Q: What does DFT (r2SCAN) give for YbPd2Pt (#123) (-0.8% biaxial strain parallel to (001)) (remark: doubtful)?
A: The average vF is 0.711 10⁵ m/s.

Task: estimate the DFT (PBEsol) result for ScCo (#63) (at the lattice parameters of YCo) (remark: doubtful).
Answer: average vF 1.867 10⁵ m/s

Task: estimate the WC result for ThPb (#221) (remark: doubtful).
Answer: average vF 3.383 10⁵ m/s

Task: estimate the hybrid DFT (HSE06) result for PbSe (#221) (P = 2 GPa).
Answer: average vF 5.760 10⁵ m/s

Q: What does mTASK give for Ba2IrAu (#160) (-1.2% biaxial strain parallel to (0001))?
A: The average vF is 2.454 10⁵ m/s.

Task: estimate the vdW-DF-C09 result for α-Ta2C (+3% biaxial strain parallel to (11-20)) (remark: doubtful).
Answer: average vF 3.814 10⁵ m/s

Task: estimate the DFT (LDA) result for Hf2Sn (#139) (+3% (001) biaxial strain, out-of-plane dimension fixed).
Answer: average vF 3.310 10⁵ m/s

Task: estimate the WC+SOC result for hexagonal close-packed Ta (remark: doubtful).
Answer: average vF 4.263 10⁵ m/s

Q: What does DFT (PBEsol) give for BaSrIrMg (#160) (-1.2% biaxial strain parallel to (0001)) (remark: doubtful)?
A: The average vF is 3.168 10⁵ m/s.

Q: What does WC give for PdCd (#221) (remark: doubtful)?
A: The average vF is 7.804 10⁵ m/s.

Task: estimate the DFT (LDA) result for HgIrLi2 (I4/mmm) (remark: doubtful).
Answer: average vF 6.812 10⁵ m/s

Task: estimate the WC result for ScCoC2 (#38) (remark: doubtful).
Answer: average vF 2.420 10⁵ m/s

Q: What does DFT (LDA) give for MgLi3 (#221) (remark: doubtful)?
A: The average vF is 7.417 10⁵ m/s.

Measurements on unstrained CoNi3 (Fm-3m) find an ordered moment of 1.9 μB (for Co, neutron diffraction).
Task: estimate the DFT (LDA) result for CoNi3 (P-6m2) (+0.5% biaxial strain in the (0001) plane).
Answer: average vF 2.471 10⁵ m/s, spin polarization near EF -76.14 %, largest local magnetic moment (spin contribution) 1.639 Bohr magnetons, E_strain 0.899 meV/atom and mean in-plane stress (negative in compression) 2.490 GPa

Task: estimate the DFT (PBEsol) result for Cu3Li (#221) (remark: doubtful).
Answer: average vF 7.654 10⁵ m/s

Task: estimate the hybrid DFT (HSE06) result for α-Ti ([0001]–[11-20] shear strain: +2.25%).
Answer: average vF 4.714 10⁵ m/s

Q: What does DFT (PBEsol) give for ZrPo (#194) (ε_[1-100] = +1.5%, uniaxial) (remark: doubtful)?
A: The average vF is 3.508 10⁵ m/s.

Task: estimate the DFT (r2SCAN) result for CuPt (#51) (remark: doubtful).
Answer: average vF 3.664 10⁵ m/s

Task: estimate the DFT (PBEsol) result for Fe3Pt (#123) (remark: doubtful).
Answer: average vF 2.517 10⁵ m/s, MAE per atom (> 0 for easy axis) 0.151 meV/atom and uniaxial magnetocrystalline anisotropy constant Ku (positive for easy axis) 1.953 MJ/m³

Q: What does hybrid DFT (HSE06) give for MgAu2Ga (#225) (remark: doubtful)?
A: The average vF is 14.18 10⁵ m/s.

Q: What does OFR2 give for TaW2Ru (#225) (at the lattice parameters of TaW2Ag) (remark: doubtful)?
A: The average vF is 3.480 10⁵ m/s.

Q: What does vdW-DF3-opt1 give for B2 PbS (P = 6 GPa)?
A: The average vF is 5.582 10⁵ m/s.

Q: What does r2SCAN+rVV10 give for BaNi2Si (#160) (remark: doubtful)?
A: The average vF is 3.531 10⁵ m/s.

Q: What does DFT (r2SCAN) give for RbPrSe2 (#166)?
A: The average vF is 0.388 10⁵ m/s, the spin polarization near EF is 100 % and the largest local magnetic moment (spin contribution) is 1.882 Bohr magnetons.